Simulation summary

When the (11-20) surface of YTlGeBr6 (space group P312) (10.8 Å film) is calculated with mBEEF (remark: doubtful: it includes the strain energy of another functional's geometry), the surface energy is 0.17 J/m2.